Calculated properties

Task: estimate the r²SCAN+rVV10 result for the removal of one surface atom as SiF4(g) on initially clean, siloxane-terminated α-quartz SiO2(0001) with 2.8 O/nm² replaced by F (2 F per O) (surface area of 1.44 nm² per cell) (remark: not checked against measurements; an upper bound).
Answer: removal energy (at the easiest site found, with any ligands taken from the surface) 6.98 eV

Q: What does r²SCAN give for carbon on a lattice site next to zinc on a lattice site in Si (lowest-energy configuration for each charge state)?
A: The relaxation volume (charge -2, Fermi level at the valence band top) is -23.1 Å³, the relaxation volume (charge -2, Fermi level at the conduction band bottom) is -17.4 Å³, the slope of the formation energy with tensile biaxial strain in the (001) plane (charge -2, Fermi level at the valence band top) is 177 meV/%, the slope of the formation energy with tensile strain under uniaxial stress along [110] (charge -2, Fermi level at the valence band top, minimum over orientations) is 75 meV/% and the slope of the formation energy with tensile strain under uniaxial stress along [110] (charge -2, Fermi level at the valence band top, maximum over orientations) is 90 meV/%.

Q: What does r²SCAN with half a core hole give for an O atom (neighbours Zn at 2.02 Å (which has 5 O), In at 2.10 Å (5 O), In at 2.23 Å (6 O)) in amorphous In-Ga-Zn oxide (In:Ga:Zn = 2:1:3) (defect-free, quenched sample 4, 1 eV broadening, energy scale calibrated to ZnO's measured peak) (remark: not checked against measurements; a learned potential made the glass)?
A: The peak cross-section of the O K-edge absorption (1st of 4 peaks) is 0.97 Mb, the peak cross-section of the O K-edge absorption (2nd of 4 peaks) is 0.91 Mb, the peak cross-section of the O K-edge absorption (3rd of 4 peaks) is 0.92 Mb and the peak cross-section of the O K-edge absorption (4th of 4 peaks) is 0.39 Mb.

Task: estimate the HISS + one-dimensional multiphonon theory with HSE06 coupling result for an yttrium substitutional on hafnium next to a hydrogen interstitial in monoclinic HfO2 in P21/c (net magnetization 1 μB (q = -1), 0 μB (q = -2), metastable geometry for q = -1) (remark: one charge is never the lowest (negative U); the pair isn't bound at some charges; depends on where the coupling is taken; such values missed their lab check badly, and real capture can be far faster).
Answer: direct multiphonon capture cross-section at 300 K (electron capture at charge -1) 1.1e-18 cm²

Task: estimate the DD-r²SCAN result for Si on C's site next to interstitial F in 4H-SiC in P63mc (in its lowest form at each charge) (remark: not checked against measurements).
Answer: transition level above valence band (+3/+1) 0.79 eV, pressure coefficient of the transition level's height above the valence band (+3/+1) 16 meV/GPa and pressure coefficient of the transition level's depth below the conduction band (+3/+1) -13 meV/GPa

Task: estimate the r²SCAN ΔSCF result for an O atom (neighbours In at 2.06 Å (which has 5 O), Zn at 2.10 Å (4 O), Zn at 2.15 Å (5 O), In at 2.29 Å (5 O); 2.8 Å from the defect) at an O vacancy (charge +2; the missing O was bonded to 2 In and 1 Zn; nearest metals Zn at 2.3 Å, In at 2.5 Å, In at 2.9 Å, Zn at 3.2 Å and In at 3.2 Å) in amorphous In-Zn oxide (In:Zn = 5:1) (remark: not checked against measurements; a learned potential made the glass; without the cell's charged background, about 0.2 eV higher per unit of positive charge).
Answer: core-level O 1s binding-energy shift (relative to its element's mean in the defect-free film) 0.22 eV

Task: estimate the RPBE result for a vacant O site near the boundary between HfO2/SiO2 and a Si0.75Ge0.25(001) layer constrained to the in-plane Si lattice constant (1.2 Å into the amorphous SiO2 from interface 1, the upper (001) face of Si0.75Ge0.25 against SiO2, total charge 0, reaction: Si-Si + HF → Si-F + H-Si) (remark: one path at one site in one model; may include a change elsewhere in the stack; not checked against measurements).
Answer: energy of the initial state relative to the neutral site alone and HF in the gas 0.08 eV, energy of the transition state relative to the neutral site alone and HF in the gas 1.27 eV and energy of the final state relative to the neutral site alone and HF in the gas -1.27 eV

Q: What does harmonic transition-state theory on optB88-vdW//rev-vdW-DF2 give for the reaction AlH(acac)* → AlH* + acac* on Al/Cu-terminated θ-CuAl2(101) (acac: acetylacetonate) (remark: the same calculation in rev-vdW-DF2 missed its lab check on barriers)?
A: The log10 of the forward rate constant in s⁻¹ (200 °C) is 0.5, the log10 of the forward rate constant in s⁻¹ (300 °C) is 3.1, the log10 of the forward rate constant in s⁻¹ (400 °C) is 4.9 and the log10 of the backward rate constant in s⁻¹ (300 °C, per site at unit coverages) is 8.7.

Q: What does r²SCAN give for an extra F atom in amorphous Ru70Ta30 (in one cell, at the highest saddle of the easiest endless path, with nearby atoms Ru 2.10, Ru 2.19, Ru 2.40, Ta 2.45, Ta 2.46, Ru 2.54 Å away) (remark: a learned potential made the glass)?
A: The Bader charge of F is -0.78 e, the rough partial volume of F is 10.3 Å³ and the largest displacement of a host atom (one of Ru) is 0.87 Å.

Task: estimate the r²SCAN result for an O atom (neighbours Ga at 1.89 Å (which has 3 O), Ga at 1.89 Å (4 O), Ga at 1.97 Å (5 O); 2.98 Å from the defect) at an O vacancy holding one H (charge 0; as H on metal; the missing O was bonded to 3 Ga; nearest metals Ga at 1.8 Å, Ga at 2.3 Å, Ga at 2.8 Å, Ga at 3.1 Å and Ga at 3.6 Å) in amorphous Ga2O3 (a-Ga2O3) (remark: a learned potential made the glass; this form is never the stable one in HSE06).
Answer: net s spin on the atom (in its PAW sphere) 0.008 electrons and net p spin on the atom (in its PAW sphere) 0.071 electrons

Q: What does ωB97M-V/SMD//B3LYP-D4 with no outer waters give for aqueous [Hg(C2H3O2)2(H2O)2] (distorted seesaw, singlet, ligand bound by 2 carboxyl O; ligand, in any protonation state: acetate)?
A: The intrinsic atomic orbital charge on Hg is 1.39 e, the mean intrinsic atomic orbital charge per acetate ligand is -0.69 e, the mean intrinsic atomic orbital charge per water ligand is -0.01 e and the intrinsic atomic orbital charge on the most positive H is 0.422 e.

Q: What does CCSD(T)//ωB97X-D3(BJ) give for the gas-phase dissociative ionization e⁻ + MoCl(NCMe)2 → MoCl(NCMe) + MeCN⁺ + 2 e⁻ (NCMe: acetonitrile) (remark: not checked against measurements; some of this molecule's thresholds have a large triples correction; a ground state's spin is unsure)?
A: The thermochemical threshold energy at 0 K is 14.10 eV.

Task: estimate the harmonic transition-state theory on optB88-vdW//rev-vdW-DF2 result for the reaction Al(N(CH3)2)2F* → Al(N(CH3)2)F* + N(CH3)2* on Al-terminated Ni2Al3(10-11) (remark: the same calculation in rev-vdW-DF2 missed its lab check on barriers).
Answer: log10 of the forward rate constant in s⁻¹ (200 °C) 4.0, log10 of the forward rate constant in s⁻¹ (300 °C) 5.6, log10 of the forward rate constant in s⁻¹ (400 °C) 6.8, log10 of the backward rate constant in s⁻¹ (300 °C, per site at unit coverages) 7.7 and log10 of the reaction probability per collision from the gas (300 °C) 0.0

Task: estimate the r²SCAN result for a nitrogen substitutional on oxygen next to a tin substitutional on indium in c-In2O3 (charge 0, C1 symmetry, local vibrational mode: the only one) (remark: its lab check passed, but had no case like this).
Answer: isotope shift of the harmonic wavenumber (¹⁵N in place of ¹⁴N at the defect's N) -19.5 cm-1

Q: What does r²SCAN on r²SCAN+rVV10 geometries give for Fe on the Ga site at the 180° domain boundary on the (21-30) plane in wurtzite GaN (IDB* structure, kink-kink separation 2.5 cells, kink-mediated wall motion using the existing kinks, defect charge state q = 0, areal density 1/(87 Å²) on the wall) (remark: not checked against measurements)?
A: The binding energy to the wall (positive if they attract) is 0.079 eV and the size of its energy difference between the two domains is 0.000 eV.

Task: estimate the DD-RSH-CAM result for interstitial Pd in CuAu-ordered GaAlAs2 in P-4m2 (an ordered alloy) (remark: a lower state may be missing; this method missed its lab check on levels).
Answer: zero phonon line (electron capture at charge +1) 1.84 eV, relaxation energy (electron capture at charge +1) 0.23 eV, emission peak if radiative (electron capture at charge +1) 1.61 eV and emission width at 300 K (electron capture at charge +1) 0.27 eV